Formula & Space group & Case & Functional & Remark & Substitutional energy [eV] \\
\hline
AlIn$_{2}$N$_{2}$As & Imm2 & Hg$_\text{In}$, 1/10 substitution & r²SCAN & - & 2.08 \\
YLaSbTe & R3m & Mn$_\text{Sb}$, 1/7 substitution & LDA & doubtful: it includes the strain energy of another functional's geometry & 4.75 \\
D019 InTi$_{3}$ & - & vanadium substituting for Ti, 1/18 substitution & vdW-DF3-opt1 & doubtful: it includes the strain energy of another functional's geometry & 0.48 \\
Sn$_{2}$GeTe$_{4}$ & P-1 & Sb$_\text{Sn}$, 1/10 substitution & SOGGA & doubtful: it includes the strain energy of another functional's geometry & 0.35 \\
FeSr$_{4}$SbO$_{8}$ & Cmmm & As$_\text{O}$ (next to 1 Fe), 1/16 substitution & r²SCAN+rVV10 & not the ground state; doubtful: it includes the strain energy of another functional's geometry & 5.69 \\
AlGa$_{4}$As$_{2}$Sb$_{3}$ & Cm & Se$_\text{Sb}$ (site 3 of 3), 1/9 substitution & GGA-PBEsol & - & -0.15 \\
B20 AlPt & - & vanadium substituting for Pt, 1/16 substitution & AM05 & doubtful: it includes the strain energy of another functional's geometry & 2.51 \\
La$_{2}$AsSb & R-3m & P$_\text{Sb}$, 1/7 substitution & OFR2 & doubtful: it includes the strain energy of another functional's geometry & -0.44 \\
Sc$_{3}$MgN & P1 & O$_\text{N}$ (site 2 of 2), 1/6 substitution & r²SCAN & - & -2.15 \\
Nb$_{6}$Mg$_{3}$O$_{11}$ & P-3m1 & As$_\text{Mg}$ (4-fold site), 1/6 substitution & r²SCAN & - & 6.73 \\
wollastonite-type calcium metagermanate & - & Cu$_\text{Ge}$ (site 2 of 3), 1/6 substitution & r²SCAN & - & 6.26 \\
ScFrSe$_{2}$ & P6$_{3}$/mmc & Cs$_\text{Fr}$, 1/8 substitution & HSE & doubtful: it includes the strain energy of another functional's geometry & -0.22 \\
Ge$_{6}$SSe$_{3}$Te$_{2}$ & P3m1 & Bi$_\text{Te}$ (site 2 of 2), 1/6 substitution & vdW-DF3-opt2 & doubtful: it includes the strain energy of another functional's geometry & 1.12 \\
ruthenium monoboride & P-6m2 & Li$_\text{Ru}$, 1/18 substitution & PET-OMAD-S (machine-learned potential) & - & 2.20 \\
cinnabar cadmium(II) telluride & - & P$_\text{Cd}$, 1/12 substitution & HSE & doubtful: it includes the strain energy of another functional's geometry & 3.10 \\
Chevrel-phase Mo$_{3}$Te$_{4}$ & - & N$_\text{Te}$ (3-fold site), 1/16 substitution & GGA-PBEsol & - & 0.90 \\
Ge$_{3}$Si & R-3 & Mn$_\text{Si}$, 1/16 substitution & SevenNet-l3i5 (machine-learned potential) & - & 1.01 \\
ZnPd$_{2}$Zr$_{3}$ & P4mm & Au$_\text{Pd}$ (13-fold site), 1/8 substitution & LDA & doubtful: it includes the strain energy of another functional's geometry & 0.27 \\
CoHfSi & P4/nmm & Ni$_\text{Co}$, 1/8 substitution & TM & doubtful: it includes the strain energy of another functional's geometry & 0.02 \\
molybdenum mononitride & P6$_{3}$/mmc & Ag$_\text{Mo}$ (site 2 of 2), 1/16 substitution & LDA & doubtful: it includes the strain energy of another functional's geometry & 4.48 \\
chalcopyrite silver aluminum diselenide & - & Na$_\text{Ag}$, 1/10 substitution & GGA-PBEsol & - & -1.55 \\
CoHfGe & P4/nmm & Si$_\text{Ge}$, 1/8 substitution & LDA & doubtful: it includes the strain energy of another functional's geometry & -0.52 \\
Al$_{3}$B$_{3}$P$_{4}$As$_{2}$ & Cm & In$_\text{B}$ (next to 1 As and 3 P), 1/6 substitution & r²SCAN+D3(BJ)+SOC & - & -0.56 \\
LaPt2B & P3212 & Sr substituting for La, 1 in 9 & GGA-PBEsol & - & 0.62 \\